DFT results

gaseous MoCl2(CO)3, name: tricarbonyldichloromolybdenum / PBE0-D3(BJ)//ωB97X-D3(BJ) (remark: not checked against measurements) / anion vertical electron detachment energy (VEDE): 3.92 eV
AlSb (F-43m), Se_Sb at the ISF on the (111) plane, defect charge of +1 / r²SCAN (VASP) / Q_Bader(Se), site nearest the fault plane: -1.5 e / d_min(Se–Al) at the site closest to the fault plane: 2.629 Å / off-site shift Δr(Se) at the site closest to the fault: 0.01 Å / net atomic charge of Se from Bader analysis, far from the fault: -1.5 e / smallest selenium–aluminum separation well away from the fault: 2.627 Å / off-center displacement of Se far from the fault: 0.00 Å
Mo–CH2CCH2 bond cleavage in adsorbed Mo(CH2CCH2), giving Mo* + CH2CCH2*, on Mo(111) / harmonic transition-state theory on optB88-vdW//rev-vdW-DF2 (remark: the same calculation in rev-vdW-DF2 missed its lab check on barriers; the saddle has no imaginary mode on a rigid slab) / base-10 logarithm of the forward reaction rate constant in s⁻¹ at 200 °C: 6.7 / base-10 logarithm of the forward reaction rate constant in s⁻¹ at 300 °C: 7.9 / base-10 logarithm of the forward reaction rate constant in s⁻¹ at 400 °C: 8.7 / log₁₀(k_−1/s⁻¹), reverse step, per site with θ = 1 for each reacting adsorbate, T = 300 °C: 8.6
CeO2 (Fm-3m), fluorite phase, (001)[110] shear deformation with the remaining strain components free to relax / PBEsol / shear stress (true) at 1.4% applied shear strain: 0.82 GPa / shear stress (true) at 3.5% applied shear strain: 2.06 GPa / shear stress (true) at 7% applied shear strain: 4.04 GPa / shear stress (true) at 10.5% applied shear strain: 5.90 GPa / shear stress (true) at 14% applied shear strain: 7.56 GPa / shear stress (true) at 17.5% applied shear strain: 8.98 GPa